Calculations on a (110)-oriented Zn2MgS3 surface in Cmc21 with r²SCAN+rVV10 yield an E_surf of 0.65 J m-2.
With r²SCAN+U, we obtain for a (01-12)-oriented PdNiF6 surface in R-3 an E_surf of 0.50 J m-2.
Calculations on a (11-20)-oriented RuNb4Ta4 surface in R3 with r²SCAN+rVV10 yield an E_surf of 3.03 J m-2.
Calculations on a (20-1)-oriented ZnAg3La2 surface in Cm with r2SCAN yield an E_surf of 0.85 J m-2.
With r²SCAN+rVV10, we obtain for a (110)-oriented PtOsSc2 surface in Fm-3m an E_surf of 2.31 J m-2.
Calculations on the (110) surface of PbPr2S4 in I-42d with r²SCAN+rVV10 yield an E_surf of 0.83 J m-2.
With r2SCAN, we obtain for a (10-11)-oriented SnTi3N2 surface in P63/mmc an E_surf of 1.39 J m-2.
Calculations on the (101) surface of YCoSn in Pnma with r2SCAN yield an E_surf of 1.05 J m-2.
Calculations on the (0001) surface of Sb3Te2 in R-3m with r²SCAN+rVV10 yield an E_surf of 0.27 J m-2.
With r2SCAN, we obtain for a (100)-oriented Co(C6H6O2N4S)2(NO3)2 surface in P-1 an E_surf of 0.06 J m-2.
Calculations on a (021)-oriented NiTi2Zr surface in Cmcm (NSP calculation) with r2SCAN yield an E_surf of 2.13 J m-2.
With r2SCAN, we obtain for the (20-21) surface of Ta3GaC2 in P63/mmc an E_surf of 2.33 J m-2.